Calculated properties

formula	symmetry	theory	remark	E<sub>form</sub> [eV/atom]
Hf<sub>4</sub>CoAg	P4/mmm	WC	doubtful: it includes the strain energy of another functional's geometry	-0.18
CaLaIrCu	Amm2	r²SCAN+SOC	-	-0.43